Task: estimate the LDA result for CrB-type BNb [Cmcm].
Answer: density of states within about 0.2 eV of the Fermi level 0.232 states/eV per atom and mean Fermi velocity 6.017 10⁵ m/s

Q: What does PBE+D3 give for cesium cadmium hydride (CsCdH3) [Pm-3m]?
A: The density of states within about 0.2 eV of the Fermi level is 0.072 states/eV per atom.

Q: What does LDA give for AlB2-type B2Nb [P6/mmm] (8 GPa)?
A: The density of states within about 0.2 eV of the Fermi level is 0.316 states/eV per atom and the mean Fermi velocity is 8.710 10⁵ m/s.

Task: estimate the RPBE+D3 result for magnesium tin phosphide (MgSnP) [P4/nmm].
Answer: density of states within about 0.2 eV of the Fermi level 0.191 states/eV per atom

Task: estimate the r²SCAN result for BaAu2 intermetallic [P6/mmm].
Answer: density of states within about 0.2 eV of the Fermi level 0.318 states/eV per atom, mean Fermi velocity 6.253 10⁵ m/s, Drude plasma energy (mean over directions) 4.184 eV, Drude plasma energy (in the basal plane) 4.600 eV, Drude plasma energy (along c) 3.192 eV and resistivity times mean free path, ρλ (mean over directions) 24.28 10⁻¹⁶ Ω m²

Task: estimate the r²SCAN result for sodium tin silicide (NaSnSi) [P4/nmm] (in the NaAlSi lattice).
Answer: density of states within about 0.2 eV of the Fermi level 0.411 states/eV per atom, Drude plasma energy (mean over directions) 5.481 eV, Drude plasma energy (in the basal plane) 6.083 eV, Drude plasma energy (along c) 4.013 eV, resistivity times mean free path, ρλ (mean over directions) 13.45 10⁻¹⁶ Ω m² and resistivity times mean free path, ρλ (in the basal plane) 11.38 10⁻¹⁶ Ω m²

Q: What does WC give for Sn [P63/mmc]?
A: The density of states within about 0.2 eV of the Fermi level is 0.049 states/eV per atom.

Q: What does WC give for TiAl intermetallic [P2/m]?
A: The density of states within about 0.2 eV of the Fermi level is 0.714 states/eV per atom.

Q: What does GGA-PBE give for B1 NSc?
A: The density of states within about 0.2 eV of the Fermi level is 0.021 states/eV per atom.

Task: estimate the GGA-PBEsol result for NSiTi [I-4m2].
Answer: density of states within about 0.2 eV of the Fermi level 0.724 states/eV per atom

Q: What does GGA-PBEsol give for AlAsGaN [Pmm2]?
A: The density of states within about 0.2 eV of the Fermi level is 0.164 states/eV per atom, the mean Fermi velocity is 4.597 10⁵ m/s and the resistivity times mean free path, ρλ (mean over directions) is 33.87 10⁻¹⁶ Ω m².

Q: What does GGA-PBE give for breithauptite (NiSb)?
A: The density of states within about 0.2 eV of the Fermi level is 0.542 states/eV per atom and the mean Fermi velocity is 5.938 10⁵ m/s.

Task: estimate the r²SCAN result for silver subfluoride (Ag2F) (under uniaxial strain of +2% in the [1-100] direction).
Answer: density of states within about 0.2 eV of the Fermi level 0.114 states/eV per atom, Drude plasma energy (mean over directions) 4.760 eV, resistivity times mean free path, ρλ (mean over directions) 23.53 10⁻¹⁶ Ω m², energy relative to the unstrained cell 0.992 meV/atom and uniaxial stress, positive in tension 1.110 GPa

Q: What does r²SCAN give for hcp Cd [P6_3/mmc]?
A: The density of states within about 0.2 eV of the Fermi level is 0.203 states/eV per atom and the mean Fermi velocity is 15.04 10⁵ m/s.

Task: estimate the AM05 result for hafnium ruthenium carbide (Hf2RuC) [P6_3/mmc] (in the Ti2RuC lattice).
Answer: density of states within about 0.2 eV of the Fermi level 0.489 states/eV per atom

Q: What does r²SCAN give for rock-salt HfC [Fm-3m]?
A: The density of states within about 0.2 eV of the Fermi level is 0.116 states/eV per atom.